tetragonal BaIr₄Si₄ [I4/m, tetragonal] by BEEF-vdW → theoretical density 10.42 g cm⁻³, energy relative to competing phases 40 meV/atom, density of states at the Fermi energy 0.38 per eV per atom
BaSe2 [C2/c] by r²SCAN+rVV10 → theoretical density 4.96 g cm⁻³, energy relative to competing phases 11 meV/atom, atomisation energy per atom 4.18 eV per atom [lab value: density 4.94 g/cm³ (ThC2 type, X-ray diffraction)]
trigonal Ca₃YMg₂C₆P₄ [P3m1, trigonal] by DFT (r2SCAN) → theoretical density 2.67 g cm⁻³, atomisation energy per atom 5.37 eV per atom, density of states at the Fermi energy 0.146 per eV per atom
tetragonal Li₂GeV₂O₈ [P4̄, tetragonal] by DFT (r2SCAN) → theoretical density 2.92 g cm⁻³, energy relative to competing phases 70 meV/atom, atomisation energy per atom 5.30 eV per atom
tetragonal Co₈Pt [I4/mmm, tetragonal] by DFT (r2SCAN) → theoretical density 10.74 g cm⁻³, energy relative to competing phases 35 meV/atom, atomisation energy per atom 4.85 eV per atom, density of states at the Fermi energy 0.71 per eV per atom
cubic Sr₃LaCo₂H₁₂ [Pn3̄m, cubic] by DFT (r2SCAN) → theoretical density 4.39 g cm⁻³, energy relative to competing phases 10 meV/atom, atomisation energy per atom 3.17 eV per atom, density of states at the Fermi energy 0.19 per eV per atom
Ag3Sn2Si3P6 [I-43m] by DFT (r2SCAN) → theoretical density 4.90 g cm⁻³, energy relative to competing phases -49 meV/atom, atomisation energy per atom 3.70 eV per atom
orthorhombic BaSrHgGe [Imma, orthorhombic] by DFT (r2SCAN) → theoretical density 6.22 g cm⁻³, energy relative to competing phases 42 meV/atom, atomisation energy per atom 2.66 eV per atom, density of states at the Fermi energy 0.45 per eV per atom